We ran r2SCAN on r2SCAN+rVV10 geometries on the adsorbed product of the step O-Hf(NEt2)3* + NH3 → O-Hf(NH2)(NEt2)2* + HNEt2 (earlier: Hf(NEt2)4 binds at O-H and loses NEt2 as HNEt2) on α-cristobalite SiO$_{2}$(101) with 4.9 Q³ silanols/nm² (areal coverage of 0.61 per square nanometer) (remark: the product may have lower forms) and found that its adsorbate-induced VL shift vs. the surface before adsorption is -0.48 eV. We ran r2SCAN on r2SCAN+rVV10 geometries on reacted acetic acid (split into C2H3O2 (on Hf) and H (on O)) on monoclinic HfO$_{2}$(-111) hydroxylated to 2.3 bridged and 2.3 terminal OH groups/nm² (areal coverage of 0.76 per square nanometer) (remark: other products may be lower) and found that its adsorbate-induced VL shift vs. the surface before adsorption is -0.58 eV.